{"compound": "gas-phase dissociative ionization e⁻ + PhEt → Ph + C2H5⁺ + 2 e⁻", "system": "parent molecule: ethylbenzene", "method": "r²SCAN-D4//ωB97X-D3(BJ)", "thermochemical reaction threshold ΔE(0 K) [eV]": 12.21}
{"compound": "ion-pair production in the gas phase (e + CF₂Br₂ → CFBr₂⁺ + F⁻ + e)", "method": "r²SCAN-D4//ωB97X-D3(BJ)", "remark": "not checked against measurements", "thermochemical reaction threshold ΔE(0 K) [eV]": 9.45}
{"compound": "gas-phase ion-pair formation e⁻ + BMe(OMe) → B(OMe)⁺ + CH3⁻ + e⁻", "method": "ωB97M-V//ωB97X-D3(BJ)", "remark": "not checked against measurements", "thermochemical reaction threshold ΔE(0 K) [eV]": 11.28}
{"compound": "SiCl₃ + F⁺ + 2e⁻ channel in the electron ionization of gas-phase SiFCl₃", "method": "r²SCAN-D4//ωB97X-D3(BJ)", "remark": "not checked against measurements", "thermochemical reaction threshold ΔE(0 K) [eV]": 23.95}